Calculated properties

HSE06 on r²SCAN geometries gives a Zn atom (neighbours O at 1.87, 1.95, 2.17 and 2.27 Å; nearest metal Ga at 3.14 Å; 3.82 Å from the defect) at an O vacancy (charge +2; the missing O was bonded to 3 In and 1 Ga; nearest metals In at 2.0 Å, In at 2.2 Å, Ga at 2.4 Å, In at 2.8 Å and Zn at 3.6 Å) in InGaZnO₄ in a low-density amorphous state at 4.75 g/cm³ (remark: such values missed their lab check; a learned potential made the glass; includes a lasting rearrangement of the glass; the sign means little, as η is near 1) a zinc-67 quadrupolar coupling C_Q of 45.6 MHz and a quadrupolar asymmetry parameter η_Q of 0.93. rev-vdW-DF2 gives Pd6 cluster on freestanding monolayer MoS₂ with one in 16 top S atoms missing (lowest form found, unreacted with the surface) (remark: the same calculation in r2SCAN+rVV10 missed its lab check) a formation energy per atom with respect to bulk metal of 0.93 eV and a per-atom atomisation energy of the adsorbed cluster into gas-phase atoms, leaving the clean slab of 3.09 eV. r²SCAN molecular dynamics gives one impact of a neutral 25 eV Ar atom on SiO₂ α-quartz (0001) surface with 9.7 geminal SiOH per square nanometre after addition of 5.6 HCl per square nanometre (incident along the normal, aimed at a point 0.1 Å from the highest Si atom, on a line that passes 1.22 Å from Cl 0.6 Å above the top and 0.10 Å from Si 1.1 Å below the top, slab at 0 K) (remark: not checked against measurements; the total energy wasn't well conserved; one trajectory, not a mean) a kinetic energy of the scattered Ar of 0.59 eV and an E_f/E_i of the scattered Ar of 2.4 %. r²SCAN molecular dynamics gives the recoil ejection of HfF from the surface of reconstructed clean m-HfO₂(001) surface, subsequently with O exchanged for 2 F (11.4 per nm²) (kick along the outward normal to the group HfF as a whole with ligands that it shared with its neighbours, which has 2 Hf-O, 4 Hf-F and 1 F-Hf bonds to the surface and whose Hf lies 1.22 Å below the highest atom, 1.06 nm² cell at 0 K) (remark: not checked against measurements; may be off, as the trajectory didn't conserve energy well) an estimated outward kinetic energy of the ejected HfF₄ after a recoil of 20.23 eV of 1.11 eV. ωB97M-V/SMD//B3LYP-D4 predicts that the second transition state for Al–P bond cleavage in AlCl₂(H₂O)-PH₂ (AlP cluster model) by HCl in aqueous solution (3 further explicit waters, etchant at 1 mol/L, its parts already together, a path on which the metal first binds the new group; at this point: Al-Cl forms) has a Wiberg index of the scissile Al–P bond to the leaving group of 0.53, an IAO atomic charge at the Al centre of 1.03 e, a charge of the departing P atom in the intrinsic atomic orbital basis of 0.25 e and a bond order (Wiberg) of the nascent Al–Cl bond of 0.17. optB88-vdW//rev-vdW-DF2 gives the reaction BH3* → BH2* + H* on Ir(111) precovered with 21.3 B per nm² (1.03 nm² cell) (remark: not checked against measurements; the surface itself rearranges; the layer rearranges into a higher form than its reference, and a lower one may exist; the search may have missed a lower arrangement of the layer) a reaction energy E_rxn, non-interacting separate adsorbates of -0.90 eV. PBE0-D3(BJ) on r²SCAN+rVV10 geometries predicts that the reaction B-N + HBr → B-Br + H-N of one molecule with one B-N bond in amorphous SiBCN with 8% H (modelled as Si28B24N54C8H10) (at one 1.47 Å bond picked for a low product, with the attacked B bonded to 3 N, and the leaving N to 3 B at angles of 96° and 118° to the bond) (remark: not checked against measurements; the glass is a bond-switching model; this glass's gap and easiest reactions may be those of defects) has a ΔE(free molecule + empty glass → pre-reaction complex) of -0.44 eV. r2SCAN gives substitutional O on the P site at the In-core 90° Shockley partial in InP (indium monophosphide) (F-43m, cubic) (Burgers vector 1/6⟨112⟩, line along ⟨110⟩, glide plane (111), core structure: glide set, with the double-period reconstruction, one defect per 16.7 Å of line) (remark: this method missed its lab check in Si; includes the potential of a charged line, which depends on the cell) an E_b to the dislocation (E_b > 0 attractive), E_F − E_VBM = 0.54 eV of 0.96 eV and an E_b to the dislocation (E_b > 0 attractive), E_F − E_VBM = 1.03 eV of 0.80 eV. HSE06 on r²SCAN geometries gives an H atom (neighbours In at 1.90 Å (which has 5 O), In at 1.93 Å (5 O); nearest O at 2.66 and 2.70 Å) at an O vacancy holding two H (charge 0; as two H on metals; the missing O was bonded to 2 In and 2 Zn; nearest metals In at 2.2 Å, In at 2.2 Å, Zn at 2.4 Å, Zn at 3.1 Å and Zn at 3.1 Å) in amorphous In-Ga-Zn-O (In:Ga:Zn = 2:1:3) (remark: such values missed their lab check, which had only other elements; a learned potential made the glass) a ²H C_Q of 0.039 MHz and a quadrupolar asymmetry parameter η_Q of 0.73. HSE06-D3(BJ)//r²SCAN+rVV10 gives the reaction CH4(g) → CH3* + H* (dissociative adsorption; CH3 goes to the In adatom and H to the N rest atom) at an adatom and the nearest rest atom (bare In and bare N) on clean (2×2)-reconstructed InN(000-1) with indium adatoms (1.30 nm² cell) (remark: r2SCAN+rVV10 missed its lab check on barriers; a spin crossing wasn't calculated) an energy barrier measured from the adsorbed state of 0.53 eV, a transition state energy with respect to the isolated reactants of 0.27 eV, a reverse barrier height E_b,rev of 2.82 eV and an overall kinetic barrier (largest cumulative energy climb between any state and a later one) of 0.53 eV. r2SCAN gives the •GeO_3 dangling-bond defect in the near-interface region of a nitrided GeO₂/Ge(001) stack (5.1 Å into the amorphous GeO2 from interface 1, total charge 0, reaction: Ge• + HCl → Ge-Cl + H) (remark: one path at one site in one model; the released atom ends up bonded, not free; not checked against measurements) a forward activation energy of 0.87 eV, a back-reaction barrier, E_b,rev of 1.10 eV and a reaction energy of -0.24 eV. LDA gives Ni at the Σ3 (112)[1-10] symmetric tilt grain boundary in fcc Rh (substituting for Rh, 1.41 solute atoms per nm²) (remark: the functionals differ on the solute's moment) a m_Ni, magnetic moment of the Ni solute of 0.00 μB.